r²SCAN gives tetragonal MnFePtNi9 (space group No. 99) (remark: doubtful: it includes the strain energy of another functional's geometry) a heat of formation of -0.13 eV per atom.

MACE-MPA-0 (machine-learned potential) gives tetragonal GeSc2Te4 (space group No. 119) a heat of formation of -0.83 eV per atom.

PBE gives Zn6S5Se (space group P3m1) (remark: doubtful: it includes the strain energy of another functional's geometry) a heat of formation of -0.70 eV per atom.

PET-OMat-S (machine-learned potential) predicts that monoclinic ordered Sc0.5In0.25Al0.25N (space group No. 8) has a heat of formation of -1.13 eV per atom.

MACE-MPA-0 (machine-learned potential) gives trigonal Fe3Ir4Ni2Si3 (space group No. 164) a heat of formation of -0.29 eV per atom.

MACE-MPA-0 (machine-learned potential) predicts that tetragonal ordered Hf0.25Zr0.25Ti0.5S2 (space group No. 89) has a heat of formation of -1.15 eV per atom.

PET-OMat-S (machine-learned potential) gives hexagonal HfCu3 (space group No. 194) a heat of formation of 0.01 eV per atom.

PET-MAD-S 1.6 (machine-learned potential) predicts that rhombohedral ScB5N6 (space group No. 155) (remark: doubtful: it includes the strain energy of another functional's geometry) has a heat of formation of -1.11 eV per atom.

PBE gives orthorhombic SmV6Si6 (space group No. 63) a heat of formation of -0.48 eV per atom.

SevenNet-0 (machine-learned potential) gives monoclinic PtCu3Al8 (space group No. 5) a heat of formation of -0.34 eV per atom.

PBE gives monoclinic ordered Sc0.625Al0.375N (space group No. 10) a heat of formation of -1.57 eV per atom.

PBEsol gives NiGa2SnO6 (space group P-6m2) a heat of formation of -1.35 eV per atom.

LDA predicts that monoclinic MoPtS4 (space group No. 10) (remark: doubtful: it includes the strain energy of another functional's geometry) has a heat of formation of -0.49 eV per atom.

PET-OMat-S (machine-learned potential) gives Ti3Ir3GeSi2 (space group P-62m) a heat of formation of -0.86 eV per atom.

PW91 predicts that rhombohedral PbFe2TiO6 (space group No. 146) (remark: doubtful: it includes the strain energy of another functional's geometry) has a heat of formation of -1.84 eV per atom.

vdW-DF-C09 predicts that trigonal Ni3Ag2Cu3Al4 (space group No. 156) (remark: doubtful: it includes the strain energy of another functional's geometry) has a heat of formation of -0.24 eV per atom.

SevenNet-l3i5 (machine-learned potential) gives HfSi3O8 (space group Fmm2) a heat of formation of -2.91 eV per atom.

LDA predicts that monoclinic ordered Cd0.75Zn0.25O (space group No. 12) (remark: doubtful: it includes the strain energy of another functional's geometry) has a heat of formation of -1.30 eV per atom.

PBEsol gives rhombohedral Hf5CP4 (space group No. 166) a heat of formation of -1.21 eV per atom.

MACE-MPA-0+D3(BJ) (machine-learned potential) predicts that orthorhombic PbAl2HfO6 (space group No. 44) has a heat of formation of -2.84 eV per atom.

LDA predicts that monoclinic ordered In0.25Ga0.75P0.75As0.25 (space group No. 8) has a heat of formation of -0.33 eV per atom.

rSCAN gives monoclinic TaNbSe5 (space group No. 6) (remark: doubtful: it includes the strain energy of another functional's geometry) a heat of formation of -0.48 eV per atom.

r²SCAN gives moganite (SiO2) (remark: doubtful: it includes the strain energy of another functional's geometry) a heat of formation of -3.05 eV per atom. In the lab, SiO2 (crII) shows a formation enthalpy of -910.7 kJ/mol (298.15 K, crystalline, low-temperature phase).

SevenNet-0+D3(BJ) (machine-learned potential) predicts that orthorhombic LiLa4CuO8 (space group No. 65) has a heat of formation of -2.90 eV per atom.